Crystal, Space group, Case, Method, Remark, Sole stable charge state [e]
rhombohedral Bi2Se3, R-3m, Rh on Bi's site, DD-RSH-CAM, this method missed its lab check, 0.00